[RPBE] lattice diffusion of Pd in fcc Au (remark: the same calculation in r2SCAN missed its lab check): migration barrier of the pair of substitutional Pd and a vacancy on Au sites = 0.88 eV